DFT results

* a 5-atom Al cluster on Cu(100), unreacted with the surface: RPBE (remark: the same calculation in r2SCAN+rVV10 missed its lab check; a larger cell may hold a lower, longer shape) energy of the heaped or upright form less the flat-lying form 0.07 eV
* Ir 4-atom cluster supported on TiN(111) with a complete O layer occupying the next layer of N sites, unreacted with the surface: GGA-PBEsol (remark: the same calculation in r2SCAN+rVV10 missed its lab check; an idealized termination; the flat form isn't level) energy of the heaped or upright form less the flat-lying form -0.87 eV
* 2-atom Ag nanocluster on the Si(100)-(2×1) surface whose dimer atoms are each terminated by one H, unreacted with the surface: HSE06+D3(BJ)//r2SCAN+rVV10 (remark: the same calculation in r2SCAN+rVV10 missed its lab check) energy of the heaped or upright form less the flat-lying form 0.23 eV
* a 6-atom Ni cluster on bare tetragonal W2N(001), of the β-Mo2N type, unreacted with the surface: RPBE (remark: the same calculation in r2SCAN+rVV10 missed its lab check; rests on an intact structure that is metastable against reacting with the surface; the surface is metastable, as it has a lower form; the flat form isn't level) energy of the heaped or upright form less the flat-lying form 1.89 eV
* Ir4 cluster on Pt(111), unreacted with the surface: GGA-PBEsol (remark: the same calculation in r2SCAN+rVV10 missed its lab check) energy of the heaped or upright form less the flat-lying form 0.39 eV
* cluster of 2 Co atoms on α-cristobalite SiO₂(101) with 4.9 surface F per nm², unreacted with the surface: HSE06+D3(BJ)//r2SCAN+rVV10 (remark: the same calculation in r2SCAN+rVV10 missed its lab check; the flat form isn't level) energy of the heaped or upright form less the flat-lying form -0.03 eV
* a 5-atom Ag cluster on bare TiC(100), unreacted with the surface: GGA-PBEsol (remark: the same calculation in r2SCAN+rVV10 missed its lab check) energy of the heaped or upright form less the flat-lying form -0.19 eV
* a 5-atom Zn cluster on Ru(0001), unreacted with the surface: GGA-PBEsol (remark: the same calculation in r2SCAN+rVV10 missed its lab check; a larger cell may hold a lower, longer shape) energy of the heaped or upright form less the flat-lying form 0.68 eV